DFT results

fluorinated wurtzite ZnO(10-10), with 11.9 F per nm², F atom (in F6W; bonded to W; one of 2 alike) of reacted WF6 (split into F5W (on O and Zn) and F (on Zn)), coverage 0.75 per nm²; r²SCAN ΔSCF on r²SCAN+rVV10 geometries (remark: not checked against measurements; the surface is metastable, as it has a lower form; other products may be lower); F 1s binding-energy shift excluding final-state relaxation, relative to F bound to W in gaseous WF6 -0.08 eV